Calculated properties

nickel iridium germanide (NiIrGe₂) (space group #11), (011)-oriented surface, non-spin-polarized by r2SCAN+rVV10 => surface energy 1.7 J/m²
Nd₄C₃O₄ (space group #10) by DFT-r2SCAN => density 6.19 g/cm³, energy above competing phases 82 meV/atom
InSbS₃ (space group #148) by r2SCAN+rVV10 => volume 24 Å³ per atom
Fe₃Pd₅ intermetallic (space group #65) by DFT-r2SCAN => volume 14 Å³ per atom
Ba2CdTe3 (space group Pnma) by r2SCAN+rVV10 => bulk modulus 33 GPa
ReIr₃ intermetallic (space group #194) by DFT-r2SCAN => density 22.22 g/cm³, energy above competing phases 53 meV/atom, cohesive energy 7.37 eV/atom, states at Fermi level 0.85 per eV per atom
erbium tantalum oxide (ErTa₇O₁₉) (space group #188) by DFT-r2SCAN => density 8.71 g/cm³, energy above competing phases 2 meV/atom
CaPuPb6 (space group Fm-3m) by DFT-r2SCAN => formation energy -0.4 eV per atom
Ta₄Nb₄NiBeSi₂ (space group #75) by DFT-r2SCAN => formation energy -0.4 eV per atom
LiGdHg₁₀Se₄S₈ (space group #7) by r2SCAN+rVV10 => volume 27 Å³ per atom
Cs2TeSe3 (space group P213) by r2SCAN+rVV10 => bulk modulus 15 GPa
KYPt₄ intermetallic (space group #166) by DFT-PBEsol => density 13.35 g/cm³, energy above competing phases 38 meV/atom, states at Fermi level 0.66 per eV per atom